a Σ3(111) grain boundary in Cu / r²SCAN (our DFT code, relaxing) / boundary energy: 0.0174 J/m² / excess volume: 0.0204 Å / specific resistance: 0.02545 fΩ m²
O/Al(111) at -4.9% strain / r²SCAN (VASP, four layers) / O adsorption energy at 1/4 ML: -4.50 eV / O adsorption energy from 1/4 to 1/2 ML: -4.49 eV / O adsorption energy from 1/2 to 1 ML: -4.79 eV / upright O vibration at 1/4 ML: 434 cm⁻¹
O/Pt(111) (300 L O2 at 600 K) / PET-MAD (a learned potential) / adsorption energy of the last O atoms: -1.37 eV / mean O adsorption energy: -1.75 eV
formation of H3Si–SiHCl–SiH3 from SiHCl and H3Si–SiH3 by insertion / ωB97M-V (Psi4, def2-TZVPD, basis: jun-cc-pV(Q+d)Z) / insertion barrier: 18.99 kJ/mol / reaction energy: -176.04 kJ/mol / singlet-triplet gap of the attacker: 159.71 kJ/mol
Si hopping along O-Si⁴⁺-O in amorphous SiO2, model E (around 32: Si-O-Si 120° and 133°) / PET-MAD (a learned potential) / energy change in the hop: 0.591 eV / migration barrier: 1.27 eV
substitutional Sb on Si site 3 (4 Co and 2 Si neighbors) in layer 1 of the a-Co0.50Si0.50/Si interface (sample 2) / a tunnelling model on HSE06 (VASP, unrelaxed) / log10 of the contact resistivity in Ω cm²: -8.91
C in a void of the film (site 1, with 1 Ti as neighbours) at a contact of amorphous Ti0.50(Si,Ge)0.50 on Si0.5Ge0.5, wide sample 9 / r²SCAN (VASP, relaxed) / segregation energy from the bulk: 0.653 eV / shift of the electron barrier: -0.0882 eV / volume added by the dopant: -0.849 Å³
Sb_Si defect at film site 1 of Si/a-Ni0.50Si0.50 interface sample 3 (coordination environment: 1 Ni, 3 Si) / a tunnelling model on r²SCAN (VASP, relaxed) / log10 of the contact resistivity in Ω cm²: -9.00
(10-15) grain boundary in Ru with C in hole 2 and S for its roomy atom and S for its tight atom / PET-MAD (a learned potential) / segregation energy per defect: -1.08 eV / excess volume: 1.05 Å
B for Si in plane 4 (site 3, with 4 Si as neighbours) at a contact of amorphous Ti0.50Si0.50 on Si, sample 6 / a tunnelling model on HSE06 + SOC / log10 of the contact resistivity in Ω cm²: -9.21
formation of H3Si–SiH(OH)–SiH3 from SiH(OH) and H3Si–SiH3 by insertion / CCSD(T) at the basis limit / insertion barrier: 36.83 kJ/mol / reaction energy: -165.06 kJ/mol / singlet-triplet gap of the attacker: 169.08 kJ/mol
(10-11) Ru GB with C solute in interstitial void 1 / PET-MAD (a learned potential) / segregation energy per defect: -0.456 eV / boundary energy: -0.155 J/m² / excess volume: 0.437 Å
W Σ13(510) GB with interstitial P (site 1) and substitutional Si (expanded site) / PET-MAD (a learned potential) / segregation energy per defect: -1.81 eV / excess volume: 1.15 Å
Σ = 5 (310) coincidence-site-lattice boundary in W with S occupying interstitial void 1 in a 2-fold cell / r²SCAN (VASP, on a learned potential's structure, coarse mesh) / segregation energy per defect: -3.38 eV
formation of H3C–C(OH)(CH3)–SnH3 from C(OH)(CH3) and H3C–SnH3 by insertion / OrbMol (a learned potential, on PBE0 structures) / insertion barrier: 35.82 kJ/mol / reaction energy: -223.33 kJ/mol / singlet-triplet gap of the attacker: 135.38 kJ/mol
O/Co(0001) at +2% strain / PET-MAD (a learned potential) / O adsorption energy at 1/4 ML: -4.20 eV / O adsorption energy from 1/4 to 1/2 ML: -3.50 eV / O adsorption energy from 1/2 to 1 ML: -2.36 eV / upright O vibration at 1/4 ML: 533 cm⁻¹